Dy12Co2In3 (I4/mmm) by PBE -> cell parameter a 9.599 angstrom, c-axis lattice parameter 10.06 angstrom
PbGeCTe, two-dimensional crystal, -2% biaxial strain in its plane by PBE -> elastic strain energy 15.00 meV/atom, average in-plane stress (tensile positive) -5.082 N/m